crystal; symmetry; system; method; remark; result
TaCo3; P63/mmc; -; SOGGA; -; density of states within about 0.2 eV of the Fermi level 0.963 states/eV per atom
Pd2Co; No. 12; (001) surface plane, 11.9 Å thick layer; HSE; -; "density of states within about 0.2 eV of the Fermi level 0.271 states/eV per atom; spin polarisation near the Fermi level -24.75 %; largest spin moment on one atom 2.455 μB"
Sn2Ni2Cu3Ag; No. 166; (11-20) surface plane, 8.6 Å thick layer; GGA-PBEsol; -; density of states within about 0.2 eV of the Fermi level 0.454 states/eV per atom
InAuHf; No. 139; (110) surface plane, 7.2 Å thick layer; r2SCAN+SOC; -; density of states within about 0.2 eV of the Fermi level 0.483 states/eV per atom
Ba3Ge4; No. 71; (100) surface plane, 4.2 Å thick layer; GGA-PBEsol; -; density of states within about 0.2 eV of the Fermi level 1.061 states/eV per atom
CaMnFeGe2; I-4m2; -; HSE12s; -; "density of states within about 0.2 eV of the Fermi level 0.265 states/eV per atom; spin polarisation near the Fermi level 20.80 %; largest spin moment on one atom 3.945 μB"
MoNbS3Se; No. 6; -; HSE03; -; density of states within about 0.2 eV of the Fermi level 0.415 states/eV per atom
In5As2Sb3; No. 166; (11-20) surface plane, 6.1 Å thick layer; GGA-PBEsol; -; density of states within about 0.2 eV of the Fermi level 0.531 states/eV per atom
AlCoTi; No. 63; (001) surface plane, 4.0 Å thick layer; mBEEF; -; density of states within about 0.2 eV of the Fermi level 1.130 states/eV per atom
ZnCoMn2; No. 216; (110) surface plane, 6.0 Å thick layer; GGA-PBEsol; doubtful; "density of states within about 0.2 eV of the Fermi level 1.257 states/eV per atom; spin polarisation near the Fermi level -3.28 %; largest spin moment on one atom 3.432 μB"
SnGa5Ti4; No. 83; (110) surface plane, 4.5 Å thick layer; r²SCAN; -; density of states within about 0.2 eV of the Fermi level 1.051 states/eV per atom
GaCuMn; No. 187; (11-20) surface plane, 8.1 Å thick layer; GGA-PBEsol; -; "density of states within about 0.2 eV of the Fermi level 0.709 states/eV per atom; spin polarisation near the Fermi level -45.77 %; largest spin moment on one atom 3.350 μB"
NbTa2Sc3C6; -; film with its surfaces parallel to the (010) planes, thickness ≈ 14 Å, indexed as {11-20} in the underlying hexagonal cell, Zr substituted for the outermost Sc; r²SCAN; -; density of states within about 0.2 eV of the Fermi level 0.252 states/eV per atom
InCoTi2; No. 12; -; BEEF-vdW; -; density of states within about 0.2 eV of the Fermi level 0.895 states/eV per atom
AlNbZrC; No. 187; -; HSE; -; density of states within about 0.2 eV of the Fermi level 0.281 states/eV per atom
WAs2 (tungsten diarsenide); No. 12; (010) surface plane, 9.9 Å thick layer; r2SCAN+SOC; -; density of states within about 0.2 eV of the Fermi level 0.389 states/eV per atom
InRh2Mg; No. 225; -; r²SCAN; -; "density of states within about 0.2 eV of the Fermi level 0.318 states/eV per atom; mean Fermi velocity 7.339 10⁵ m/s"
CoRuZrSc; No. 99; (110) surface plane, 6.7 Å thick layer; GGA-PBEsol; -; density of states within about 0.2 eV of the Fermi level 1.032 states/eV per atom
CrMo2VN4; No. 187; (11-20) surface plane, 6.9 Å thick layer; LDA; -; density of states within about 0.2 eV of the Fermi level 0.687 states/eV per atom
CoRh2Se6; -; film with its surfaces parallel to the (100) planes, approximately 9 Å thick, indexed in the unit cell of the ordered structure; optB88-vdW; doubtful: the average over energy may be far from the value at the Fermi level itself, and can even change the other way; density of states within about 0.2 eV of the Fermi level 0.660 states/eV per atom
AlAgZr; -; film with its surfaces parallel to the (001) planes, ≈11-Å-thick layer with the outermost Ag substituted by Au, indices in the ordered crystal's lattice basis; r²SCAN; -; density of states within about 0.2 eV of the Fermi level 0.579 states/eV per atom
Ag7Cu2; P-1; (100) surface, 9.6 Å film; GGA-PBEsol; doubtful: a label or description may not fit the structure that was computed; density of states within about 0.2 eV of the Fermi level 0.348 states/eV per atom
CaCuAl; I4/mmm; (100) surface, 8.6 Å film; optB88-vdW; doubtful; density of states within about 0.2 eV of the Fermi level 0.473 states/eV per atom
Co3Pt4Ni2; -; (100) film, about 8 Å thick (on the ordered crystal's own axes), with Cu for the outermost Pt; HSE; -; "density of states within about 0.2 eV of the Fermi level 0.339 states/eV per atom; spin polarisation near the Fermi level -22.51 %; largest spin moment on one atom 2.300 μB"
RhIrW; No. 11; (010) surface plane, 6.5 Å thick layer; mBEEF; -; density of states within about 0.2 eV of the Fermi level 1.155 states/eV per atom
AlZn2Cu; No. 139; (100) surface plane, 7.5 Å thick layer; r²SCAN; doubtful; density of states within about 0.2 eV of the Fermi level 0.435 states/eV per atom
FeHf4; No. 87; (100) surface plane, 3.8 Å thick layer; LDA; -; "density of states within about 0.2 eV of the Fermi level 1.123 states/eV per atom; spin polarisation near the Fermi level -22.74 %; largest spin moment on one atom 2.155 μB"
Al4Zn4Mg5; No. 87; (101) surface plane, 11.3 Å thick layer; PBEsol+D3(BJ); -; density of states within about 0.2 eV of the Fermi level 0.357 states/eV per atom
YGeBi; No. 63; (001) surface plane, 10.4 Å thick layer; r²SCAN; -; density of states within about 0.2 eV of the Fermi level 0.432 states/eV per atom
Ga3PtSc2YGe2; No. 38; (010) surface plane, 5.9 Å thick layer; r2SCAN+SOC; -; density of states within about 0.2 eV of the Fermi level 0.321 states/eV per atom
InSn; P-6m2; (11-20) surface, 9.7 Å film; r²SCAN; doubtful; density of states within about 0.2 eV of the Fermi level 0.562 states/eV per atom
PtPd3; I4/mmm; (100) surface, 3.9 Å film; HSE; -; density of states within about 0.2 eV of the Fermi level 1.030 states/eV per atom